DFT results

1. ZnCd5Se6 (C2): optPBE-vdW density of states within about 0.4 eV of the Fermi level 0.091 states/eV per atom, energy of mixing from ZnSe and CdSe in the P6222 structure 5.399 meV/atom
2. PdNiP (P$\bar{6}$2m, no. 189): SevenNet-0 (machine-learned potential) volume 12.7 Å³/atom
3. BaCaH$_{2}$N$_{2}$ (I4$_{1}$md, no. 109): LDA (remark: doubtful: it includes the strain energy of another functional's geometry) energy of formation -0.86 eV/atom
4. ScAl$_{2}$Si$_{2}$ (P$\bar{3}$m1, no. 164): r²SCAN resistivity from phonons at 300 K (in the basal plane) 10.74 μΩ cm, resistivity from phonons at 300 K (along c) 146.0 μΩ cm, electron-phonon coupling constant λ 0.258, electrons' mean free path at 300 K 11.17 nm
5. PbCd$_{3}$Te$_{4}$ (Cm, no. 8): LDA energy of formation -0.28 eV/atom
6. GeSi$_{3}$ (Cc, no. 9), uniaxially strained by +1.5% along [100]: GGA-PBEsol volume 18.7 Å³/atom
7. B$_{5}$P$_{3}$BiSb (R3m, no. 160): LDA (remark: doubtful: it includes the strain energy of another functional's geometry) energy of formation 0.16 eV/atom
8. Li2MgCd (Fm-3m): r²SCAN density of states within about 0.2 eV of the Fermi level 0.333 states/eV per atom, mean Fermi velocity 10.47 10⁵ m/s, Drude plasma energy (mean over directions) 7.396 eV, resistivity times mean free path, ρλ (mean over directions) 9.907 10⁻¹⁶ Ω m²
9. Hg$_{5}$S$_{4}$Se (R3m, no. 160): GGA-PBEsol elastic constant C44 13.17 GPa, Poisson's ratio (Hill average) 0.379, longitudinal speed of sound in a polycrystal 3.191 km/s, transverse speed of sound in a polycrystal 1.408 km/s, elastic Debye temperature 159.7 K
10. K$_{6}$Cu$_{2}$IBr$_{3}$ (C2, no. 5), keeping the K$_{6}$Au$_{2}$IBr$_{3}$ lattice: GGA-PBEsol lowest optical phonon at the zone centre (negative if imaginary) 41.99 cm⁻¹
11. anti-ReO3 copper nitride, (110) in-plane biaxial strain of +2.4%: r²SCAN calculated band gap 0.17 eV; vs lab value: unstrained Cu3N (Pm-3m): band gap 1.75 eV
12. Hg$_{3}$NCl$_{3}$ (Pm, no. 6): HSE calculated band gap 1.67 eV